We ran transition-state theory on HSE06-D3(BJ)//r2SCAN+rVV10 on bis(acetylacetonato)dioxomolybdenum adsorbed on amorphous Si3N4 with 4.3 NH2 and 4.3 NH per nm² (2.33 nm² cell, gas at 10 Pa) (remark: not checked against measurements; one patch of a glass that a learned potential made; the slab has a lower form) and found that its log10(θ) at adsorption-desorption equilibrium for the intact molecule, 250 °C, reactions ignored is -3.3. When SiH3Cl adsorbed on Si/Ti-terminated Ti5Si3(0001) is calculated with detailed balance with unit sticking on RPBE//rev-vdW-DF2 (remark: the same calculation in rev-vdW-DF2 missed its lab check on binding energies; its magnetic state may differ from rev-vdW-DF2's; the program warned about an electronic state), the log10 k$_{des}$ (s⁻¹) at 200 °C is -0.9, the log10 k$_{des}$ (s⁻¹) at 300 °C is 2.2 and the log10 k$_{des}$ (s⁻¹) at 400 °C is 4.3. We ran r2SCAN+rVV10 on a loss peak (mostly the O-H stretch of OH bonded to Si) in the infrared difference spectrum (after less before, reacting groups only, field normal to the surface, 20 cm-1 line width) of the step O-H* + HfCl4 → O-HfCl3* + HCl on Si(100)-(2×1), with one OH and one H on each dimer, and every OH on the same side of the row (1.2 nm² cell) (remark: the product may have lower forms) and found that its harmonic frequency ω is 3781 cm-1. We ran r2SCAN+rVV10 on perovskite-type SrTiO$_3$ in which aluminum replaces 1 of the titanium atoms and fluorine replaces 1 of the oxygen atoms in 4 formula units (lowest arrangement found, stress-free, space group P4) (remark: not checked against measurements) and found that its effective coordination number of Ti is 5.8, its maximum atomic displacement of Ti relative to its ideal position is 0.19 Å, its average Al bond length is 1.896 Å, its shortest Al bond length is 1.870 Å, its effective coordination number of Al is 6 and its maximum atomic displacement of Al relative to its ideal position is 0.04 Å.